Simulation summary

At the r2SCAN+rVV10 level, the (110) surface plane of cubic BAs (F4̄3m, cubic) shows a valence band maximum below the vacuum level of 5.3 eV.

According to r2SCAN, the (110) surface plane of HgS (C2/c, monoclinic) has a valence band maximum below the vacuum level of 6.0 eV. Measurements on HgS (phase not stated) find an ionisation energy of 5.9 eV (photoelectric threshold).

According to r2SCAN+rVV10, the (21-32) surface of TlIn2I3 (P-3m1) has a valence band maximum below the vacuum level of 5.4 eV.

At the r2SCAN level, the (102) surface plane of Bi₄WO₈Te (P4̄2m, tetragonal) shows a valence band maximum below the vacuum level of 5.5 eV.

According to r2SCAN, the (001) surface plane of Os₃Al₂Ge₂Si (P4̄n2, tetragonal) has a valence band maximum below the vacuum level of 4.5 eV.

According to r2SCAN, the (100) surface plane of Sc₂GeO₅ (C2/c, monoclinic) has a valence band maximum below the vacuum level of 6.8 eV.

According to r2SCAN+rVV10, the (010) surface plane of Ga₂GeTe (Pmn2₁, orthorhombic) has a valence band maximum below the vacuum level of 4.1 eV.

At the r2SCAN+rVV10 level, the (201) surface plane of CaCo₂O₄ (P2₁/m, monoclinic) (spin-paired calculation) shows a valence band maximum below the vacuum level of 3.8 eV.

According to r2SCAN, the (001) surface of HgGa2O4 (Pnma) has a valence band maximum below the vacuum level of 6.3 eV.

According to r2SCAN, the (101) surface plane of Li₁₀Au₃Zn₄GaAl₂As₁₀ (C222, orthorhombic) has a valence band maximum below the vacuum level of 4.2 eV.

At the r2SCAN level, the (011) surface of Y3NbO7 (C2221) shows a valence band maximum below the vacuum level of 6.4 eV.

According to r2SCAN+rVV10, the (311) surface of CuPt2O3 (Cccm) has a valence band maximum below the vacuum level of 5.6 eV.